compound & space group & case & theory & average DOS within approximately ±0.2 eV of the Fermi level [states/eV per atom] \\
\hline
ordered Ta$_{0.5}$Nb$_{0.5}$C & P$\bar{6}$m2 & (11$\bar{2}$0) slab, film 7.3 angstroms in thickness & r2SCAN & 0.468 \\